BiCoTeO6 (P-31c) by r²SCAN+SOC → spin-orbit-induced spin splitting in the valence band 0.00 meV, spin-splitting coefficient αVB 0.00 eV Å, conduction-electron spin splitting 0.00 meV, conduction-band spin-splitting constant α 0.00 eV Å
Ba₅Te₄Se (Immm) by HSE → calculated lowest direct bandgap 2.44 eV, calculated band gap including spin-orbit coupling 2.06 eV, calculated minimum direct band gap with spin-orbit coupling 2.25 eV
Na₇Al₂Sb₅ (P2₁/m) by r²SCAN+rVV10 → C46 -3.1 GPa
Cs₂LiCuH₄ (Fddd) by r²SCAN → per-atom electron population of the occupied Cs(5p) states 6.0, occupied Cs 5p band centre relative to the VBM -9.25 eV, per-atom electron population of the occupied Cu(3d) states 9.8, occupied Cu 3d band centre relative to the VBM -1.47 eV, per-atom electron population of the occupied H(1s) states 1.5, occupied H 1s band centre relative to the VBM -2.74 eV
Nb₂Pd₄Pt (C2/m) by r²SCAN → average interband contribution to Im(ε) in the 800–2500 nm range 35
Sr₂Pt₄In₃Ge (P-4m2) by r²SCAN → magnitude of the Ge quadrupole coupling constant 9.57 MHz, highest Ge NQR frequency 1.59 MHz
Pd₄Cu₃In (P4/mmm) by r²SCAN → per-atom electron population of the occupied In(5p) states 2.1, centre of gravity of the occupied In 5p states with respect to the Fermi energy -3.91 eV
HoPtIn (P-62m) by r²SCAN → ε2^inter(3 eV) 12, ε2^inter(5 eV) 8.2
Ra₂InO₃Br (P4/nmm) by r²SCAN → magnitude of the Br quadrupole coupling constant 35.9 MHz, highest Br NQR frequency 18.0 MHz
Sn4SbP2 (R-3m) by r²SCAN+rVV10 → elastic shear modulus 33.9 GPa, elastic modulus (E) 84.6 GPa, Poisson's ratio ν 0.25, theoretical density 6.27 g/cm^3, inverse volume compressibility 55.8 GPa, universal elastic anisotropy index 0.38
Ni₂MnF₆ (P-31m) by r²SCAN+U → NV (300 K) 7.9e+20 cm⁻³, splitting between the top valence band and the next same-spin band 0.00 eV, splitting between the highest spin-up and highest spin-down valence states 1.32 eV
CoInSb (F-43m), 121Sb Mössbauer spectrum by r²SCAN → antimony isomer shift referenced to InSb 0.84 mm/s, eQV_zz(Sb) 0.26 mm/s, antimony electric field gradient (Vzz) -0.59 ×10²¹ V/m², Sb-site field-gradient asymmetry parameter 0.00